| crystal | space group | case | functional | remark | result |
|---|---|---|---|---|---|
| Zr4AgZn | P4/mmm | (110) surface, 9.2 Å film | HISS+SOC | - | density of states within about 0.2 eV of the Fermi level 0.773 states/eV per atom |
| CaLaZn | I4mm | - | r2SCAN+SOC | - | density of states within about 0.2 eV of the Fermi level 0.851 states/eV per atom; mean Fermi velocity 2.862 10⁵ m/s |
| Ba<sub>5</sub>Sr<sub>2</sub> | - | (11-20) surface slab, approx. thickness: 10 Å, orientation: {110} (parent cubic basis) | GGA-PBEsol | - | density of states within about 0.2 eV of the Fermi level 1.252 states/eV per atom |
| Ta3Mo2Rh | Cmmm | - | mBEEF | - | density of states within about 0.2 eV of the Fermi level 0.419 states/eV per atom |
| ScAg3Zn2 | P63/mmc | (10-10) surface, 11.6 Å film | r2SCAN+D3(BJ)-ATM | - | density of states within about 0.2 eV of the Fermi level 0.461 states/eV per atom |
| BaRuP | P4/nmm | (100) surface, 8.1 Å film | DFT-LDA | - | density of states within about 0.2 eV of the Fermi level 0.779 states/eV per atom |
| tetragonal BaRh<sub>4</sub>Sn<sub>6</sub> | I-42m | (001)-oriented surface, slab thickness = 4.8 Å | r2SCAN+SOC | - | density of states within about 0.2 eV of the Fermi level 0.549 states/eV per atom |
| NiAgAl2 | P4/mmm | (110) surface, 8.2 Å film | DFT-LDA | doubtful | density of states within about 0.2 eV of the Fermi level 0.444 states/eV per atom |